[DFT (r2SCAN)] near-interface carbon interstitial in SiO₂/4H-SiC(11-20), 6.4 Å into the 4H-SiC from interface 1, bonded to 1 C + 2 Si at charge +2, bonded to 1 C + 3 Si at charge -2 (remark: one site in one model; shallow levels aren't counted): favoured charge state with the Fermi energy at the 4H-SiC VBM = 2 e, defect charge state with the Fermi level at the conduction band edge of 4H-SiC = -2 e